Calculated properties

Crystal, Symmetry, Method, Bulk modulus [GPa]
LuPd2Sn, Fm-3m, DFT (r2SCAN), 128
Ni₉Mn₂V, "P4/mmm, tetragonal", DFT (r2SCAN), 201
SrAg2AlSe4, I222, r2SCAN+rVV10, 52
Ni₂BaAsP, "I4mm, tetragonal", DFT (r2SCAN), 76
Co₂Sc₃Ge₃, "Cmcm, orthorhombic", DFT (r2SCAN), 115
MgPd5Zn2, I4/mmm, DFT (r2SCAN), 149
Te3Se, C2/m, r2SCAN+rVV10, 51
MgScNb2N4, P2/m, DFT (r2SCAN), 250
AgBa₅, "C2/m, monoclinic", DFT (r2SCAN), 11
In₆CuCa, "P4/mmm, tetragonal", DFT (r2SCAN), 50
YScRu, P-62m, DFT (r2SCAN), 95
Ag₂SrO₂, "I4₁/amd, tetragonal", DFT (r2SCAN), 75